Task: estimate the PBEsol result for SrPtZn in P-6m2, hexagonal.
Answer: c13 41.50 GPa, c33 67.09 GPa, c44 27.37 GPa, Poisson's ratio (Hill) 0.337, longitudinal sound velocity vl (polycrystalline) 3.413 km s⁻¹ and aggregate shear-wave velocity VS 1.694 km s⁻¹

Q: What does HSE06 give for a neutral Pd monovacancy (site 4 of 5) in NbPd14Zn in P4/mmm, tetragonal (32-atom cell, from the pure elements) (remark: doubtful: it includes the strain energy of another functional's geometry)?
A: The formation energy is 1.22 eV.

Q: What does vdW-DF give for a (110)-oriented film of Ru2Co2NiSi10 (about 9 Å thick (on the ordered crystal's own axes), with W for the outermost Co)?
A: The WF is 4.07 eV.

Q: What does r2SCAN give for CaIrSn in P4/nmm?
A: The volume per atom is 23.2 Å^3/atom.

Q: What does MACE-MPA-0 (machine-learned potential) give for a neutral O monovacancy (next to 1 Ta) in La6TaO12 in R-3, rhombohedral (38-atom cell, from the pure elements)?
A: The formation energy is 1.70 eV.

Q: What does PBEsol give for Ni substituting for Fe in LaCrFeP2 in I-4m2 (1 in 5)?
A: The density of states within about 0.4 eV of the Fermi energy is 0.791 states/eV per atom, the spin polarisation of the electronic states near the Fermi level is -16.78 %, the total spin moment ms of the cell is 11.11 μ_B and the maximum local spin moment is 1.461 μ_B.

Task: estimate the vdW-DF3-opt2 result for the (010) surface plane of HfZrCu3 in Cmcm, orthorhombic (12.6 Å film).
Answer: density of states within about 0.2 eV of the Fermi energy 0.600 states/eV per atom

Task: estimate the PBEsol result for the (010) surface plane of Ga4N2PAs in Cm, monoclinic (8.8 Å film).
Answer: ionization energy 4.87 eV

Task: estimate the r2SCAN result for Pb2SnSSe2 in Imm2, orthorhombic.
Answer: volume per atom 28.0 Å^3/atom

Q: What does r2SCAN+SOC give for Y5CuGa4 in P4/mmm, tetragonal (remark: doubtful: it includes the strain energy of another functional's geometry)?
A: The formation energy per atom is -0.58 eV per atom.

Q: What does r2SCAN give for Cu4SiGe in Imma, orthorhombic?
A: The average distance between Si and its 9 nearest neighbours is 2.516 Å.

Task: estimate the LAK result for Sb incorporated on the Ti sublattice in Ti2AlC MAX phase in P63/mmc, hexagonal (1 in 16).
Answer: density of states within about 0.4 eV of the Fermi energy 0.364 states/eV per atom

Q: What does PBEsol give for Cs2KNaAu2As2 in Pm, monoclinic?
A: The volume per atom is 31.7 Å^3/atom.

Task: estimate the SG4 result for Br substituting for S (site 2 of 2) in Pb4S3Te in Cmmm (1 in 12).
Answer: computed HOMO-LUMO energy gap ΔEHL 0.000 eV

Q: What does rMS-RPBEl give for the (001) surface plane of CrAl12 in Im-3, cubic (3.7 Å film) (remark: doubtful)?
A: The net spin moment is 0.35 μB per atom.

Q: What does HSE06 give for Ti incorporated on the Zr sublattice in ZrNb3C3 in R3m, rhombohedral (1 in 4)?
A: The ΔE_sub is -0.18 eV.